Formula & Space group & Theory & Result \\
\hline
AgCuPdAl & F-43m & PET-MAD-S 1.6 (machine-learned potential) & Voigt–Reuss–Hill shear modulus 27.77 GPa; Young's modulus E in the Hill approximation 77.86 GPa; elastic stiffness constant C11 135.3 GPa; elastic stiffness constant C12 130.5 GPa; elastic stiffness constant C44 81.49 GPa; VRH Poisson's ratio 0.402 \\
Pd₃Li₃Al₂ intermetallic & Pmm2, #25 & PET-OMat-S (machine-learned potential) & Voigt–Reuss–Hill shear modulus 29.33 GPa; Young's modulus E in the Hill approximation 79.43 GPa \\
IrRuNi₂Si₄ (iridium ruthenium nickel silicide) & Pm, #6 & PET-OMat-S (machine-learned potential) & Voigt–Reuss–Hill shear modulus 75.75 GPa; Young's modulus E in the Hill approximation 198.4 GPa \\
Ni7Al2Ga2 & P-6m2 & PET-OMat-S (machine-learned potential) & Voigt–Reuss–Hill shear modulus 52.29 GPa; Young's modulus E in the Hill approximation 140.8 GPa; elastic stiffness constant C11 256.7 GPa; elastic stiffness constant C12 146.9 GPa; elastic stiffness constant C13 71.10 GPa; elastic stiffness constant C33 284.7 GPa \\